Calculated properties

Pd5Cu4Ag (P4/mmm, No. 123) by DFT-r2SCAN → states at the Fermi level per eV per atom of its element (Pd 4d) 0.52, states at the Fermi level per eV per atom of its element (Cu 3d) 0.45, states at the Fermi level per eV per atom of its element (Ag 4d) 0.082